crystal; space group; functional; SR exact-exchange weight from optimal tuning [%]; WF spread Ω for the orbital used to tune the hybrid [Å²]
CuSi2P3; Cc; an optimally tuned hybrid (PBE-based); 21.6; 2.94